Computed values

compound  space group  method  remark  result
Pr(HSeO3)(SeO3)  Pca21  r2SCAN+rVV10 shifted to the HSE06 gap  -  long-wavelength limit of the optical refractive index n∞ 1.86; electronic contribution to the dielectric constant 3.46; n(589 nm) 1.89; zero-frequency electronic birefringence Δn(0) 0.063; birefringence at 589 nm 0.067; Abbe number (νd) 40
In2Cu4Ti3  P-3m1  r²SCAN  -  unscreened free-carrier plasma energy ħω_p 2.71 eV; smallest principal Drude plasma energy ħω_p 2.66 eV; position of the lowest plasmon resonance 14.25 eV; absorptance averaged over the solar spectrum in the opaque limit 48 %; fraction of daylight transmitted by a 10-nm-thick film 25 %; hyperbolic bandwidth 0.00 eV
LaCF  C2/m  r²SCAN  metallic, and in good metals electrons carry most of the heat  K/G 2.15; longitudinal sound velocity vL 5.07 km/s; transverse acoustic velocity 2.72 km/s; average acoustic velocity 3.03 km/s; Debye temperature (ΘD) 354 K; κL,min 0.90 W/m·K
Al2CuIr2MnV2  P-4m2  r²SCAN  -  largest local spin moment inside an integration sphere 3.23 μB